Crystal, Space group, System, Theory, Remark, V/N [A^3/atom]
C2H6Se6, P21/c, at 2 GPa, HSE06+D3(BJ), -, 15.5
tin tetrahydride, "C2/c, #15", -, PET-MAD-S 1.6+D3(BJ) (machine-learned potential), doubtful: it relaxed to a cell whose proportions differ from the given one's by over 8%, 15.3